Simulation summary

compound  space group  case  theory  remark  result
Al4N2PSb  R3m  -  rev-vdW-DF2  -  average DOS within approximately ±0.2 eV of the Fermi level 0.186 states/eV per atom
SnPbAs2  R3m  +1.2% shear strain between [11-20] and [1-100]  TPSS  -  average DOS within approximately ±0.2 eV of the Fermi level 0.461 states/eV per atom; ⟨vF⟩ 7.611 10⁵ m/s
CoPt7  I4/mmm  -  PBEsol  -  average DOS within approximately ±0.2 eV of the Fermi level 1.406 states/eV per atom; spin polarization ratio near the Fermi energy -24.07 %; maximum local spin moment 2.016 μ_B; MAE density (easy axis if positive) -0.235 MJ/m³; orbital magnetic moment μL of the most magnetic species 0.008 μ_B
BaYSb  I4/mmm  -  PBEsol  -  average DOS within approximately ±0.2 eV of the Fermi level 1.355 states/eV per atom
CaSrV2O6  I-42m  at 4 GPa  optB88-vdW  -  average DOS within approximately ±0.2 eV of the Fermi level 0.337 states/eV per atom
HfZrCo2Ni2Zn2  P-4m2  -  HSE06  -  average DOS within approximately ±0.2 eV of the Fermi level 0.467 states/eV per atom
TaW3C2N2  Cm  uniaxial [001] strain of -1.6%  optB88-vdW  -  average DOS within approximately ±0.2 eV of the Fermi level 0.214 states/eV per atom
RuCu3Al3  R3m  -  SOGGA  -  average DOS within approximately ±0.2 eV of the Fermi level 0.561 states/eV per atom
ZrCrGe  I4/mmm  keeping the ZrVGe lattice  BEEF-vdW  -  average DOS within approximately ±0.2 eV of the Fermi level 0.770 states/eV per atom; spin polarization ratio near the Fermi energy 17.88 %; maximum local spin moment 0.249 μ_B
Al5NAs2Bi2  R3m  -  rev-vdW-DF2  -  average DOS within approximately ±0.2 eV of the Fermi level 0.181 states/eV per atom
Ru2Hf2C3  C2/m  uniaxial [001] strain of +2.25%  rMS-RPBEl  -  average DOS within approximately ±0.2 eV of the Fermi level 0.506 states/eV per atom
Hf4NbN4  I4/m  -  r2SCAN  -  average DOS within approximately ±0.2 eV of the Fermi level 0.300 states/eV per atom; Hill-averaged shear modulus GH 153.1 GPa; VRH Young's modulus 382.4 GPa; elastic stiffness c11 476.9 GPa; elastic stiffness c12 176.6 GPa; elastic stiffness c13 119.6 GPa
MnInGe  I4mm  -  PBEsol+SOC  -  average DOS within approximately ±0.2 eV of the Fermi level 0.815 states/eV per atom; maximum local spin moment 2.951 μ_B; largest absolute orbital contribution to an atom's magnetic moment 0.033 μ_B
Ru2NiCu5  P3m1  -  PBEsol+SOC  -  average DOS within approximately ±0.2 eV of the Fermi level 0.842 states/eV per atom
Hf3FeCu  Fmmm  -  PBEsol  -  average DOS within approximately ±0.2 eV of the Fermi level 0.899 states/eV per atom
Hf2ZnO  Cmcm  -  HSE06  -  average DOS within approximately ±0.2 eV of the Fermi level 0.370 states/eV per atom
CoPt6In  P4/mmm  -  PBEsol+SOC  not the ground state  average DOS within approximately ±0.2 eV of the Fermi level 1.115 states/eV per atom; maximum local spin moment 2.000 μ_B; largest absolute orbital contribution to an atom's magnetic moment 0.052 μ_B
ZrSi2-type HfGe2  -  -  TM  -  average DOS within approximately ±0.2 eV of the Fermi level 0.300 states/eV per atom
V2InO6  C2/m  (001)-plane biaxial strain: +1.5%  PBEsol  -  average DOS within approximately ±0.2 eV of the Fermi level 0.380 states/eV per atom; spin polarization ratio near the Fermi energy 89.99 %; maximum local spin moment 0.504 μ_B; ΔE vs. the undeformed cell 4.419 meV per atom; average in-plane stress (σxx + σyy)/2 (tensile > 0) 4.325 GPa
Zr3In2Ga  P4/mmm  uniaxial [100] strain of -2.25%  TPSS  -  average DOS within approximately ±0.2 eV of the Fermi level 0.757 states/eV per atom
CsErSe2  R-3m  -  r2SCAN+SOC  -  average DOS within approximately ±0.2 eV of the Fermi level 0.616 states/eV per atom; maximum local spin moment 2.734 μ_B; largest absolute orbital contribution to an atom's magnetic moment 2.376 μ_B
WC-type TaN  -  +4.5% [1-100]/[11-20] shear strain  r2SCAN  -  average DOS within approximately ±0.2 eV of the Fermi level 0.019 states/eV per atom; ΔE vs. the undeformed cell 16.34 meV per atom; shear stress σs 10.93 GPa
MnN2Se2  P-3m1  -  HSE06  -  average DOS within approximately ±0.2 eV of the Fermi level 0.103 states/eV per atom; spin polarization ratio near the Fermi energy 99.97 %; maximum local spin moment 3.679 μ_B
V6CrRu  Cmmm  at 10 GPa  r2SCAN  -  average DOS within approximately ±0.2 eV of the Fermi level 1.016 states/eV per atom
CdAuSb  P6_3mc  keeping the MgAuSb lattice  r2SCAN  -  average DOS within approximately ±0.2 eV of the Fermi level 0.304 states/eV per atom
CuTi4Al5  P4/mmm  +1.5% [001]/[110] shear strain  TASK  -  average DOS within approximately ±0.2 eV of the Fermi level 0.590 states/eV per atom
TiV2Ga3  Cmmm  -  r2SCAN  -  average DOS within approximately ±0.2 eV of the Fermi level 0.473 states/eV per atom; Hill-averaged shear modulus GH 81.15 GPa; VRH Young's modulus 206.1 GPa; Poisson's ratio (Hill) 0.270; isotropic aggregate VP 6.080 km/s; polycrystalline shear wave velocity 3.413 km/s
Y4HfAu5  P4/mmm  -  r2SCAN  doubtful  average DOS within approximately ±0.2 eV of the Fermi level 0.730 states/eV per atom
Ir3Pd5  P4/mmm  -  vdW-DF-C09  -  average DOS within approximately ±0.2 eV of the Fermi level 1.544 states/eV per atom
WNi4Al  F-43m  keeping the WMn4Al lattice  PBEsol  -  average DOS within approximately ±0.2 eV of the Fermi level 1.074 states/eV per atom; spin polarization ratio near the Fermi energy -1.08 %; Hill-averaged shear modulus GH 93.47 GPa; VRH Young's modulus 247.1 GPa; elastic stiffness c11 325.5 GPa; elastic stiffness c12 183.8 GPa
Y4Hf3  I4/mmm  -  r2SCAN  doubtful: the average over energy may be far from the value at the Fermi level itself, and can even change the other way  average DOS within approximately ±0.2 eV of the Fermi level 1.463 states/eV per atom
CaYAg2Ga4  Amm2  -  r2SCAN  -  average DOS within approximately ±0.2 eV of the Fermi level 0.297 states/eV per atom